tin(II) oxide (SnO) in F-43m by DFT (LDA) => energy relative to the Cmc21 phase 401.2 meV/atom